Q: What does harmonic transition-state theory on r2SCAN+rVV10//rev-vdW-DF2 give for the reaction Zr(CH3O)(MeCp)(CH3)* → Zr(CH3O)(MeCp)* + CH3* on Si-terminated ZrSi2(021) (axes c < a < b) (remark: the same calculation in rev-vdW-DF2 missed its lab check on barriers; DFT didn't follow the whole path)?
A: The decadic logarithm of the forward rate coefficient in s⁻¹ at 200 °C is 9.7, the decadic logarithm of the forward rate coefficient in s⁻¹ at 300 °C is 10.2, the decadic logarithm of the forward rate coefficient in s⁻¹ at 400 °C is 10.5 and the log10 of the reverse reaction rate per site in s⁻¹ at unit coverages and 300 °C is 0.0.

Task: estimate the harmonic transition-state theory on r2SCAN+rVV10//rev-vdW-DF2 result for the O-transfer step from adsorbed CHCCHCHO to the Rh(100) surface, CHCCHCHO* → CHCHCCH* + O* (remark: the same calculation in rev-vdW-DF2 missed its lab check on barriers).
Answer: decadic logarithm of the forward rate coefficient in s⁻¹ at 200 °C 1.2, decadic logarithm of the forward rate coefficient in s⁻¹ at 300 °C 3.3, decadic logarithm of the forward rate coefficient in s⁻¹ at 400 °C 4.8 and log10 of the reverse reaction rate per site in s⁻¹ at unit coverages and 300 °C 0.8

Q: What does harmonic transition-state theory on r2SCAN+rVV10//rev-vdW-DF2 give for the reaction Ru(acac)3* → Ru(CH3C(O)CC(CH3)O)(acac)2* + H* on Al-terminated RuAl(100) precovered with 1.9 CH3CH(CH2)CH3 per nm² (1.61 nm² cell, acac: acetylacetonate) (remark: the same calculation in rev-vdW-DF2 missed its lab check on clean surfaces' barriers; may be too fast, as any rise to the separated fragments isn't counted)?
A: The decadic logarithm of the forward rate coefficient in s⁻¹ at 200 °C is -10.0, the decadic logarithm of the forward rate coefficient in s⁻¹ at 300 °C is -5.9 and the decadic logarithm of the forward rate coefficient in s⁻¹ at 400 °C is -3.1.

Task: estimate the harmonic transition-state theory on rev-vdW-DF2 result for the decomposition of SiHOCH(CH3)2* into SiOCH(CH3)2* and H* over Si/Ti-terminated TiSi2(131) in the C54 phase (lattice constants ordered a < b < c) (remark: this method missed its lab check on barriers).
Answer: decadic logarithm of the forward rate coefficient in s⁻¹ at 200 °C 7.6, decadic logarithm of the forward rate coefficient in s⁻¹ at 300 °C 8.6, decadic logarithm of the forward rate coefficient in s⁻¹ at 400 °C 9.3 and log10 of the reverse reaction rate per site in s⁻¹ at unit coverages and 300 °C 8.4

Task: estimate the harmonic transition-state theory on optB88-vdW//rev-vdW-DF2 result for the loss of one H atom from adsorbed CHCHNH2 to the Co/Si-terminated CoSi2(110) surface, leaving CHCHNH* and H* (remark: the same calculation in rev-vdW-DF2 missed its lab check on barriers).
Answer: decadic logarithm of the forward rate coefficient in s⁻¹ at 200 °C 5.2, decadic logarithm of the forward rate coefficient in s⁻¹ at 300 °C 6.7, decadic logarithm of the forward rate coefficient in s⁻¹ at 400 °C 7.8 and log10 of the reverse reaction rate per site in s⁻¹ at unit coverages and 300 °C 1.5

Q: What does harmonic transition-state theory on optB88-vdW//rev-vdW-DF2 give for the reaction Zr(cyclo[C(CH3)CHCCHCH])(CH3O)(MeCp)(CH3)* → Zr(CH3O)(MeCp)(CH3)* + cyclo[C(CH3)CHCCHCH]* on Al-terminated D023-ZrAl3(110) (remark: the same calculation in rev-vdW-DF2 missed its lab check on barriers)?
A: The decadic logarithm of the forward rate coefficient in s⁻¹ at 200 °C is 8.7, the decadic logarithm of the forward rate coefficient in s⁻¹ at 300 °C is 9.7, the decadic logarithm of the forward rate coefficient in s⁻¹ at 400 °C is 10.4 and the log10 of the reverse reaction rate per site in s⁻¹ at unit coverages and 300 °C is 9.2.

Task: estimate the harmonic transition-state theory on r2SCAN+rVV10//rev-vdW-DF2 result for the reaction IrO(EtCp)* → Ir(EtCp)* + O* on Ir(111) (remark: the same calculation in rev-vdW-DF2 missed its lab check on barriers; an adsorbate's ring lies on the surface, and has nearly left its metal).
Answer: decadic logarithm of the forward rate coefficient in s⁻¹ at 200 °C 8.5, decadic logarithm of the forward rate coefficient in s⁻¹ at 300 °C 9.5 and decadic logarithm of the forward rate coefficient in s⁻¹ at 400 °C 10.2

Task: estimate the harmonic transition-state theory on optB88-vdW//rev-vdW-DF2 result for the decomposition of surface-bound RuOF4 to surface-bound RuOF3 and F on Ru(0001) with 13.8 coadsorbed Al atoms per nm² (A = 1.02 nm²) (remark: the same calculation in rev-vdW-DF2 missed its lab check on clean surfaces' barriers; an adsorbed state may be short-lived; it may split as it lands; may be too fast, as any rise to the separated fragments isn't counted; further bonds break past the saddle).
Answer: decadic logarithm of the forward rate coefficient in s⁻¹ at 200 °C 10.6, decadic logarithm of the forward rate coefficient in s⁻¹ at 300 °C 11.0 and decadic logarithm of the forward rate coefficient in s⁻¹ at 400 °C 11.2

Q: What does harmonic transition-state theory on RPBE//rev-vdW-DF2 give for the reaction AlCl2I* → AlCl2* + I* on Al-terminated NiAl(100)?
A: The decadic logarithm of the forward rate coefficient in s⁻¹ at 200 °C is 10.9, the decadic logarithm of the forward rate coefficient in s⁻¹ at 300 °C is 11.3, the decadic logarithm of the forward rate coefficient in s⁻¹ at 400 °C is 11.5, the log10 of the reverse reaction rate per site in s⁻¹ at unit coverages and 300 °C is 9.2 and the log10 of the reactive sticking coefficient at 300 °C is 0.0.

Task: estimate the harmonic transition-state theory on optB88-vdW//rev-vdW-DF2 result for the reaction H2* → 2 H* on Al/Cu-terminated θ-CuAl2(101) (remark: the same calculation in rev-vdW-DF2 missed its lab check on barriers; only an estimate, as no saddle converged).
Answer: decadic logarithm of the forward rate coefficient in s⁻¹ at 200 °C 2.4, decadic logarithm of the forward rate coefficient in s⁻¹ at 300 °C 3.6, decadic logarithm of the forward rate coefficient in s⁻¹ at 400 °C 4.5, log10 of the reverse reaction rate per site in s⁻¹ at unit coverages and 300 °C 3.3 and log10 of the reactive sticking coefficient at 300 °C -7.7

Q: What does harmonic transition-state theory on rev-vdW-DF2 give for boron-assisted abstraction MoO2Br2* + B* → MoO2Br* + BBr* on Mo(321) precovered with 16.2 B per nm² (A = 1.11 nm²) (remark: this method missed its lab check on clean surfaces' barriers; it may split as it lands; the search may have missed a lower arrangement of the layer; may be too fast, as any rise to the separated fragments isn't counted)?
A: The log₁₀(k1/s⁻¹), forward step, per site with θ = 1 for each adsorbed reactant, T = 200 °C is 2.2, the log₁₀(k1/s⁻¹), forward step, per site with θ = 1 for each adsorbed reactant, T = 300 °C is 4.2 and the log₁₀(k1/s⁻¹), forward step, per site with θ = 1 for each adsorbed reactant, T = 400 °C is 5.6.

Q: What does harmonic transition-state theory on optB88-vdW//rev-vdW-DF2 give for the reaction CH3C(CH)O* → CH3CO* + CH* on Pt(111) (remark: the same calculation in rev-vdW-DF2 missed its lab check on barriers)?
A: The decadic logarithm of the forward rate coefficient in s⁻¹ at 200 °C is 3.8, the decadic logarithm of the forward rate coefficient in s⁻¹ at 300 °C is 5.4, the decadic logarithm of the forward rate coefficient in s⁻¹ at 400 °C is 6.5 and the log10 of the reverse reaction rate per site in s⁻¹ at unit coverages and 300 °C is -0.2.